Simulation summary

- O vacancy near the amorphous HfO$_{2}$/amorphous SiO$_{2}$ interface, 2.0 Å into the amorphous HfO2 from interface 1, total charge +1, reaction: H in the O vacancy → the vacancy + H on a nearby anion: r2SCAN meta-GGA (remark: one path at one site in one model; the products have a lower arrangement; only H's modes are counted; not checked against measurements) zero-point energy contribution to the forward reaction barrier for hydrogen (¹H) -0.064 eV, ZPE correction to the forward barrier (D) -0.045 eV, ZPE(transition state) − ZPE(final state) for hydrogen -0.182 eV, ZPVE correction to the reverse reaction barrier with D -0.129 eV, ZPE correction to the reaction energy (H) 0.118 eV, zero-point energy contribution to ΔE of reaction, with deuterium 0.083 eV
- cubic YPd$_{3}$S$_{4}$ (space group Pm$\bar{3}$n), r2SCAN structure: LAK + Boltzmann transport with a constant relaxation time (remark: the same calculation in r2SCAN missed its lab check on Hall coefficients for a constant mean free path; the mean Hall coefficient's sign depends on the scattering that is assumed) ordinary R$_{H}$ at 295 K (low-field limit, negative if electron-like) -6.81 ×10⁻¹⁰ m³/C
- hydroxylated α-Al$_{2}$O$_{3}$(0001) with 15.3 bridging OH/nm², reaction O-H* + HfI4 → O-HfI3* + HI (first ligand exchange), 1.37 nm² cell: rev-vdW-DF2//r2SCAN+rVV10 (remark: not checked against measurements; a more strongly bound state lies off this path) binding energy before reaction (negative if bound) -1.99 eV
- wet chemical oxidation of the Si-Ge bond in SiGe (cluster model SiH(OH)$_{2}$-GeH$_{3}$) by aqueous H$_{2}$O$_{2}$, 3 further explicit waters, etchant at 1 mol/L, multistep oxidation: LC-ωPBE-D3(BJ)/SMD//B3LYP-D4 (remark: this method missed its lab check; the change with temperature is unreliable; ωB97M-V's barriers for Ge and SiGe are far above those from measured etch rates) common logarithm of the transition-state theory (TST) rate per bond per second in 1 molar etchant at 80 °C -6.1
- InGaZnO$_{4}$ in a low-density amorphous state at 5.53 g/cm³, In atom (bonded to 5 O; to 6 O without the defect; 3.84 Å from the defect) at interstitial H (charge -1; as H on metal; nearest metals Ga at 1.5 Å, Ga at 2.5 Å, Zn at 2.8 Å, Ga at 3.3 Å and Ga at 3.4 Å): r2SCAN meta-GGA (remark: such values missed their lab check, which had only other elements; a learned potential made the glass; usually not the lowest form at this charge; includes a lasting rearrangement of the glass) ¹¹⁵In C_Q 295 MHz, EFG tensor asymmetry 0.43
- near-interface Si2O≡Si• center with added F in Al$_{2}$O$_{3}$/Si(001), 0.6 Å into the Si from interface 2, the lower (001) face of Si against Al2O3: r2SCAN meta-GGA (remark: one site in one model; the site was built around H, so may be tight; a lower structure may be missing; not checked against measurements) ΔE$_{pass}$ (molecular F$_{2}$ reference, E$_{F}$ at Si midgap, negative if exothermic) -5.22 eV, reaction energy for passivation by HF with release of 1/2 H$_{2}$ (E$_{F}$ at Si mid-gap, negative = exothermic) -2.40 eV
- gas-phase reaction Rh(thd)(CO)2 → Rh(thd)(CO) + CO, thd: 2,2,6,6-tetramethyl-3,5-heptanedionato: CCSD(T)//PBE0-D3(BJ) (remark: not checked against measurements) bond dissociation energy at 298 K (as an enthalpy) 218.7 kJ mol⁻¹
- 4H-SiC (space group P6$_{3}$mc), interstitial Co (Co$_{i}$) diffusion, path: the lowest for long-range travel within one plane, charge 0: r2SCAN meta-GGA (remark: the supercell may bias an open shell's anisotropy; not checked against measurements) lowest eigenvalue of the saddle-point elastic dipole tensor relative to the orientation-averaged ground state (positive for lattice expansion) -0.4 eV, middle principal value of the elastic dipole difference between the transition state and the orientational average of the ground state, positive for expansion 9.7 eV, largest eigenvalue of ΔP$_{ij}$ = P$_{ij}$(saddle) − ⟨P$_{ij}$(ground state)⟩ averaged over orientations (positive for lattice expansion) 16.2 eV
- SeCl(NCO) → Se(NCO) + Cl (gas phase): ωB97M-V//ωB97X-D3(BJ) (remark: not checked against measurements) BDE at 0 K 2.47 eV
- TiN (100), bare, reaction MoCl5 → MoCl5* (between the inhibitors) at a full inhibitor layer of methanethiol (bound by MeSH → CH3S* + ½ H2; 6.2 per nm²), 1.78 nm² cell: optB88-vdW//r2SCAN+rVV10 (remark: not checked against measurements) reaction energy from the separated reactants to the adsorbed products -2.11 eV
- body-centered cubic Mo, Be substitutional: DFT (PBEsol) (remark: this method missed its lab check) isotropic elastic dipole (positive for lattice expansion) -8.5 eV
- hexagonal GaN, Ga-site Be, charge -1, no free-carrier scattering, 1e20 defects/cm³: r2SCAN + T-matrix and Boltzmann transport (remark: this method missed its lab check on dopants that give free carriers; the defect's scattering is probably a little low) in-plane (⊥ c) lattice thermal conductivity at room temperature 160 W/m·K, lattice thermal conductivity along the c axis at room temperature 156 W/m·K
- breakdown of RhCl(PF₃)₂* into RhCl(PF₃)* and PF₃* on an Rh(111) surface carrying a preadsorbed Cl layer of 6.4 atoms per nm², 1.57 nm² cell: RPBE//rev-vdW-DF2 (remark: the saddle has no imaginary mode on a rigid slab; the saddle is mainly another motion than the bond's breaking) transition-state energy relative to that on the clean surface, both referenced to the gas phase 2.85 eV
- Co(0001), with a full layer of H in fcc hollows, band of the in-plane vibration of H bonded to three Co (the 4th highest in wavenumber of 4 such; 6 modes per cell), 0.8 nm² cell: r2SCAN+rVV10 (remark: such values missed their lab check in r2SCAN+rVV10) minimum harmonic wavenumber among the band's modes 922 cm^-1, harmonic vibrational frequency of the band's highest mode 936 cm^-1
- antipolar Pbca HfO$_{2}$ co-doped with 3.12% Sc on the cation sublattice and 1.56% F on the anion sublattice, stress-free, one quasi-random Hf31ScO63F cell: r2SCAN+rVV10 V per cation 32.89 Å^3
- low quartz (SiO$_{2}$), Si-site Ir, charge -3, spin 1, about C1 symmetry, nucleus: O with 2 Si at 1.58 to 1.68 Å, 3.23 Å from the atom with the most spin: r2SCAN on HSE06 geometries (remark: the ground state is unsure) nuclear quadrupole coupling constant of ¹⁷O -5.04 MHz, site spin magnetisation (Voronoi-cell integration) 0.022 electrons